When AlCl3 adsorbed on the clean α-MoO3(010) surface (coverage 0.77 per nm², intact) is calculated with rev-vdW-DF2//r²SCAN+rVV10 (remark: not checked against measurements; counts from the monomer, though the vapour can be largely dimers), the adsorption energy (negative if bound) is -0.89 eV.
When the reaction Ga(CH3)2* → GaCH3* + CH3* (decomposition of an adsorbed fragment; the group's CH3 moves to a surface Si atom that is three or more bonds from its site, and its Ga atom bonds to a surface Si atom that is two bonds from its site) at the two atoms of one dimer (Si-Ga(CH3)2 and Si-CH3) on otherwise adsorbate-free Si(001)-(2×1) (in-plane supercell area 2.36 nm²) is calculated with r²SCAN+rVV10 (remark: a state with two lone dangling bonds may have a lower, spin-polarized form), the zero-point correction to the reaction energy is 0.06 eV.